DFT results

rev-vdW-DF2 predicts that the TiF4 + SiCl3 → TiF3 + SiCl3F reaction with all species adsorbed on Si/Ti-terminated Ti5Si3(0001) (remark: this method puts whole depositions too far uphill; the program warned about an electronic state) has a reaction energy (each species adsorbed separately) of 0.47 eV. optB88-vdW//rev-vdW-DF2 predicts that the reaction Hf(CH3O)(MeCp)2(CH3)* → Hf(CH3O)(MeCp)2(CH2)* + H* on Si-terminated HfSi(210) (axes b < c < a) (remark: this method puts whole depositions too far uphill) has a reaction energy (each species adsorbed separately) of -0.25 eV. r²SCAN+rVV10//rev-vdW-DF2 gives the elementary step Al(CH3)Cl2* + * → AlCl2* + CH3* on Al-terminated NiAl(100) (remark: this method puts whole depositions too far uphill) a reaction energy (each species adsorbed separately) of 0.19 eV. r²SCAN+rVV10//rev-vdW-DF2 gives HCOOH* → HCOO* + H* on Ru(0001) precovered with 11.8 F/nm² (surface cell area 1.02 nm²) (remark: not checked against measurements) a reaction energy (each species adsorbed separately) of 0.94 eV. RPBE//r²SCAN+rVV10 predicts that the etch step *Ga + *NH + HF(g) + HF(g) → *Ga-F + *NH-H + HF(g) (HF splitting its H-F bond over Ga and NH, with a second HF as the proton's relay) on GaN(10-10) facet whose top Ga atoms each carry one NH2 and whose top N atoms each carry one H (0.99 nm² surface cell) (remark: not checked against measurements; other bonds change too) has a reaction energy (from the separated reactants to the separated products) of 0.20 eV. r²SCAN+rVV10 gives the etch step (*O)3Si(OH) + H2O(g) → (*O)2Si(OH)2 + *OH (H2O breaking the Si-O back bond, with a neighbouring group of the surface as the proton's relay) on amorphous SiO2 with a free OH density of 1.4 nm⁻² (scission of the 1.64 Å bond at the Si with starting Si-O bonds of 1.62, 1.64, 1.64 and 1.66 Å, in-plane cell area 1.45 nm²) (remark: not checked against measurements; one patch of a glass that a learned potential made; one site of one small amorphous model; other bonds change too; the surface is metastable, as it has a lower form) a reaction energy (from the separated reactants to the product) of -1.06 eV. optB88-vdW//rev-vdW-DF2 predicts that *CH3CHO → *CH3CO + *H on the Al/Ru-terminated RuAl(110) facet (remark: not checked against measurements) has a reaction energy (each species adsorbed separately) of -0.59 eV. r²SCAN+rVV10 predicts that the reaction S-S + HCl → S-Cl + H-S of one molecule with one S-S bond in GeS2 glass (at one typical 2.06 Å bond, attacked S bonded to 1 S and 1 Ge, leaving S bonded to 1 S and 1 Ge at 94° to the bond) (remark: this method missed its lab check on reaction energies; a learned potential made the glass) has a reaction energy (from the free gas and the empty glass, negative if favourable) of 0.34 eV.